First-principles data

formula & symmetry & case & functional & calculated direct band gap [eV] \\
\hline
BaMgTl2Cl6 & R-3 & - & GAM & 4.239 \\
NbSe2H & R3m & - & DFT (LDA) & 1.738 \\
rhenium nitride tetrachloride & I4 & - & HISS & 2.532 \\
RbPtO6Br & P312 & - & CAM-B3LYP & 6.151 \\
Cd3ZnS2Se2 & R3m & - & DFT (r2SCAN) & 1.248 \\
Mg3ZnO4 (magnesium zinc oxide) & Pmmm & external pressure of 8 GPa & hybrid DFT (HSE06) & 5.721 \\
K3Cu3P2 (potassium copper phosphide) & R-3m & - & LC-ωPBE+SOC & 6.296 \\
CaMg2PAs & P3m1 & - & DD-r²SCANH & 3.224 \\
LaYCN2O2 & P3m1 & - & PBE0 & 5.877 \\
NaLaRuH6 (sodium lanthanum ruthenium hydride) & F-43m & sheared by +4.5% between the [001] and [110] axes & hybrid DFT (HSE06) & 3.865 \\
HgGa4P4S & R3m & - & hybrid DFT (HSE06) & 2.116 \\
Al2NP & P3m1 & - & r²SCANh & 0.490 \\
BaB2SnO6 & R-3 & ε_biax = -0.5% in the (0001) plane & mTASK & 6.269 \\
Sr2Bi2O7 (strontium bismuth oxide) & Imma & ε_biax = +1% in the (010) plane & r²SCAN+D4 & 0.957 \\
GeSi3 & Cmcm & ε_biax = -2.25% in the (001) plane & hybrid DFT (HSE06) & 0.786 \\
Sb4S4I3Cl & Cm & at the lattice parameters of Sb4Se4I3Cl & evGW0@r²SCAN & 1.788 \\